Simulation summary

N1 W1 (I4/mmm), biaxially strained by +2.4% in the (001) plane
functional: PBE
out-of-plane strain normal to (001): -3.296 %

Ruddlesden-Popper Sr2SnO4 (I4/mmm), biaxially strained by +2% in the (001) plane
functional: r2SCAN
out-of-plane strain normal to (001): -1.230 %

ordered Cs0.5Rb0.5Cl (P4/mmm), biaxially strained by -1% in the (001) plane
functional: PBE
out-of-plane strain normal to (001): 0.329 %

ordered Hf0.4Zr0.6O2 (I4/mmm), biaxially strained by +0.75% in the (001) plane
functional: PBE
out-of-plane strain normal to (001): -0.256 %

YSiGeNbS8 (I-4m2), -3% biaxial strain in the (001) plane
functional: LDA
out-of-plane strain normal to (001): 1.672 %

Pb2TiSnO6 (Pmm2), -2.4% biaxial strain in the (001) plane
functional: PBEsol
out-of-plane strain normal to (001): 6.315 %

D022 VPd3 (I4/mmm), biaxially strained by +1.2% in the (001) plane
functional: PBEsol
out-of-plane strain normal to (001): -1.356 %

CuAu-ordered GaAs0.5Sb0.5, biaxially strained by +3% in the (001) plane
functional: PBEsol
out-of-plane strain normal to (001): -2.942 %

Al2 Co1 Cu1 (Cmme), biaxially strained by -1.5% in the (001) plane
functional: PBE
remark: doubtful
out-of-plane strain normal to (001): 0.734 %

alpha-Ta5Si3, biaxially strained by +0.8% in the (001) plane
functional: r2SCAN
out-of-plane strain normal to (001): -0.564 %

KAlTe2 (I4/mcm), +2% biaxial strain in the (001) plane
functional: PBEsol
out-of-plane strain normal to (001): -0.540 %

Al1 In5 N6 (P-4m2), biaxially strained by +0.75% in the (001) plane
functional: r2SCAN
out-of-plane strain normal to (001): -0.991 %

Hf1 O9 Sr3 Ti2 (P4/mmm), biaxially strained by +0.75% in the (001) plane
functional: PBE
out-of-plane strain normal to (001): -0.390 %

Al3 Ir1 Ru4 Ti2 (P4mm), biaxially strained by -2.4% in the (001) plane
functional: PBEsol
out-of-plane strain normal to (001): 1.935 %

Ba2TiSnO6 (P4/mmm), -3% biaxial strain in the (001) plane
functional: PBE
out-of-plane strain normal to (001): 2.356 %

stannite-type Cu2HgGeS4, biaxially strained by +0.75% in the (001) plane
functional: r2SCAN
out-of-plane strain normal to (001): -1.002 %

Fe2Co2PtNi (P4mm), +1.2% biaxial strain in the (001) plane
functional: PBE
out-of-plane strain normal to (001): -1.759 %

Cu1 Ni2 O4 (Fd-3m), biaxially strained by -0.8% in the (001) plane
functional: PBEsol
remark: doubtful
out-of-plane strain normal to (001): 1.317 %

Sc2 Te3 (C2/c), biaxially strained by +1% in the (001) plane
functional: PBEsol
out-of-plane strain normal to (001): -0.667 %

Co1 Ni1 Sn1 Zn1 (P4mm), biaxially strained by -2.4% in the (001) plane
functional: PBE
out-of-plane strain normal to (001): 3.150 %

Zr2N (P42/mnm), -3% biaxial strain in the (001) plane
functional: PBEsol
out-of-plane strain normal to (001): 1.921 %

Ba2 Fe1 Nb1 O6 (P4/mmm), biaxially strained by -3% in the (001) plane
functional: PBE
out-of-plane strain normal to (001): 3.733 %

Ca1 Cd1 O2 (P4/mmm), biaxially strained by +1.2% in the (001) plane
functional: PBE
out-of-plane strain normal to (001): -0.871 %

ordered Ni3Ga0.5Al0.5 (P4/mmm), biaxially strained by +1% in the (001) plane
functional: PBEsol
out-of-plane strain normal to (001): -1.292 %